Relaxed structures from a DFT study of the gas-phase protolysis Pt(CH2CHCH2)2 + CH3SH → Pt(CH2CHCH2)(CH3S) + CH3CHCH2

They can include metastable forms and fragments. Learned potentials proposed many of the starting structures.

A free molecule (4 C, 8 H, 1 Pt and 1 S atoms, singlet), relaxed in ωB97X-D3(BJ):
14
pbc="F F F"
Pt -0.351 -0.255 -0.033
C 0.834 -1.901 -0.582
H 0.134 -2.742 -0.657
H 1.506 -1.78 -1.437
C 1.255 -1.425 0.689
H 2.197 -0.875 0.79
C 0.245 -1.308 1.682
H -0.505 -2.097 1.808
H 0.46 -0.726 2.584
C -1.083 2.74 -0.98
H -1.797 3.425 -1.46
H -0.802 3.154 -0.003
H -0.19 2.663 -1.612
S -1.903 1.126 -0.788

The products' complex (7 C, 14 H, 1 Pt and 1 S atoms, singlet), relaxed in ωB97X-D3(BJ):
23
pbc="F F F"
Pt -0.182 0.201 -0.34
C 0.374 2.231 -0.906
H -0.338 2.461 -1.707
H 1.414 2.499 -1.113
C -0.064 2.188 0.439
H 0.654 2.327 1.255
C -1.355 1.625 0.697
H -2.185 1.873 0.024
H -1.646 1.434 1.733
C 0.883 -1.052 -1.773
H 0.785 -0.575 -2.752
H 0.515 -2.079 -1.697
C 1.809 -0.569 -0.848
H 2.413 0.299 -1.135
C 2.346 -1.386 0.299
H 2.476 -0.767 1.199
H 3.335 -1.795 0.028
C -2.673 -1.296 1.294
H -3.242 -2.217 1.496
H -2.276 -0.92 2.248
H -3.363 -0.552 0.872
S -1.348 -1.718 0.14
H 1.667 -2.213 0.545
